DFT results

Calculations on RbBa$_{16}$V$_7$I$_{48}$ (P$\bar{1}$) with r2SCAN+U+rVV10 (remark: the magnetic order is undecided) yield a net magnetic moment of 0.28 μB per atom. With r2SCAN+U+rVV10, we obtain for VSbO5 (C2/c) a net magnetic moment of 0.00 μB per atom. With r2SCAN+rVV10, we obtain for SrCaBe(SO4)F4 (I-4m2) a net magnetic moment of 0.00 μB per atom. Calculations on LaNi$_3$ (R$\bar{3}$m) with r2SCAN+rVV10 (remark: the magnetic order is undecided) yield a net magnetic moment of 0.07 μB per atom. Calculations on ordered PdSb$_{1.75}$P$_{0.25}$ (R3) with r²SCAN yield a net magnetic moment of 0.00 μB per atom. With r²SCAN, we obtain for tetragonal barium dioxide a net magnetic moment of 0.00 μB per atom. With r²SCAN, we obtain for Ta2FeAl3 (P63/mmc) a net magnetic moment of 0.00 μB per atom. Calculations on AcCuSe$_2$ (P2$_1$/c) with r²SCAN yield a net magnetic moment of 0.00 μB per atom. With r²SCAN, we obtain for Mg2Cu3Be (P4332) a net magnetic moment of 0.00 μB per atom. With r2SCAN+rVV10, we obtain for SmTe2I (Cmcm) (remark: 4f moments left out) a net magnetic moment of 0.00 μB per atom. Calculations on Cu$_2$ReCl$_6$ (C2/c) with r²SCAN yield a net magnetic moment of 0.00 μB per atom. With r2SCAN+rVV10, we obtain for Mg$_3$HfBe$_2$B$_{26}$ (P$\bar{1}$) a net magnetic moment of 0.00 μB per atom.